Computed values

At the vdW-DF3-opt2 level, tetragonal Sn3PtBa (space group I4mm) shows a D(E) averaged from about 0.4 eV below to about 0.4 eV above EF of 0.347 states/eV per atom.
According to DFT-PBEsol, the (110) surface of La2NSeF (space group C2/m) (3.8 Å film) (remark: doubtful: the cells may differ in a second way, such as a distortion that only some of them made, so their differences needn't come from the stated change) has an ionization potential (IP) of 3.6 eV.
At the PBEsol+D3(BJ) level, orthorhombic ordered Mg0.4Cd0.6S0.2Te0.8 (space group Imm2) shows an electron band mass of 0.12 m₀.
According to r²SCAN+rVV10, Ta on the Mo site (next to 3 S and 3 Se) in trigonal Mo2WS3Se3 (space group P3m1) (1 in 8) has a theoretical electronic gap between occupied and empty levels of 0.000 eV.